formula  space group  method  small-sphere absorption in water over the 400–700 nm range [μm²/μm³]  small-sphere absorption in water over the 700–1350 nm range [μm²/μm³]
Mg3Rh4Ta  Pmmm  DFT (r2SCAN)  14  5.0
RhIr2Pt  Pmm2  DFT (r2SCAN)  7.0  1.5
BiHfZr  I4mm  DFT (r2SCAN)  9.5  3.6
Co4Sc3Ta  Pmmm  DFT (r2SCAN)  10  6.5
Au2Cs2Tl  C2/c  DFT (r2SCAN)  27  7.9
AsBa2Rh6Sn  R-3  DFT (r2SCAN)  16  4.2
Au2Ge2MgSr  P-3m1  DFT (r2SCAN)  17  7.1
Cu2SeY2  R-3m  DFT (r2SCAN)  27  7.5